DFT results

crystal & symmetry & system & method & remark & formation energy [eV] \\
\hline
monoclinic CuSr$_{2}$P$_{2}$O$_{8}$ & C2/m & neutral vacancy on the P sublattice, 26-atom cell, μ$_{i}$ = μ$_{i}$(pure element) & r²SCAN+D3(BJ) & not the ground state; doubtful: it includes the strain energy of another functional's geometry & 12.56 \\
tetragonal AlCu$_{2}$Ag & P4mm & neutral vacancy on the Ag sublattice, 32-atom cell, μ$_{i}$ = μ$_{i}$(pure element) & PET-MAD-S 1.6 (machine-learned potential) & - & 0.92 \\
tetragonal Sn$_{2}$AlLa$_{9}$ & P4/mmm & neutral Al-on-Sn antisite, 24-atom cell, μ$_{i}$ = μ$_{i}$(pure element) & HSE06 & doubtful: it includes the strain energy of another functional's geometry & 1.22 \\
SrRh4Ga6 & P-6m2 & neutral Sr interstitial, 33-atom cell, from the pure elements & GGA-PBEsol & doubtful & 4.16 \\